{"formula": "orthorhombic Al3Ba4Sn", "sg": "Pmm2, #25", "xc": "DFT-r2SCAN", "volume per atom [Å^3/atom]": 38.9}
{"formula": "triclinic Br2LaSe2", "sg": "P-1, #2", "xc": "r2SCAN+SOC", "r2SCAN Eg w/ SOC [eV]": 0.80}
{"formula": "trigonal BrClV", "sg": "P3m1, #156", "xc": "DFT-HSE06", "computed band gap Eg [eV]": 4.20}
{"formula": "monoclinic MgO8S2Zn", "sg": "P2_1/c, #14", "xc": "DFT-r2SCAN", "density-of-states mass of conduction electrons [m0]": 0.56, "NC (300 K) [cm^-3]": 1e+19, "ΔE to next CB [eV]": 1.76, "effective mass of holes [m0]": 3.7, "hole density-of-states effective mass [m0]": 8.1, "effective valence band density of states (300 K) [cm^-3]": 5.8e+20}
{"formula": "triclinic C12H12N6O4", "sg": "P-1, #2", "xc": "r2SCAN+rVV10", "heat of formation [eV/atom]": -0.13}
{"formula": "orthorhombic Mo2Si6Ta", "sg": "C222, #21", "xc": "DFT-r2SCAN", "ρ × λ (worst axis) [×10⁻¹⁶ Ω m²]": 55.7}
{"formula": "triclinic C15H20Cl2N2Ru", "sg": "P-1, #2", "xc": "DFT-HSE06", "computed band gap Eg [eV]": 3.59}
{"formula": "TiF4", "sg": "I4/mmm", "expt.": "TiF4 (Pnma): cohesive energy 5.06 eV per atom (heats of formation), density 2.8 g/cm³ (298 K)", "xc": "r2SCAN+rVV10", "formation energy relative to the convex hull [meV/atom]": 48, "cohesive energy of the solid [eV/atom]": 5.30, "density ρ [g/cm^3]": 3.50}
{"formula": "tetragonal Li2MgO4Zr", "sg": "I-4m2, #119", "xc": "DFT-HSE06", "computed band gap Eg [eV]": 4.71}
{"formula": "cubic AlIrY4", "sg": "F-43m, #216", "xc": "DFT-r2SCAN", "DOS at the Fermi level (SOC included) [per eV per atom]": 0.64, "cohesive energy with SOC [eV/atom]": 4.95}
{"formula": "YCu6Au6", "sg": "Immm", "xc": "DFT-r2SCAN", "heat of formation [eV/atom]": -0.27}
{"formula": "PbNiF6", "sg": "R-3", "xc": "r2SCAN+U", "me* [m0]": 0.77}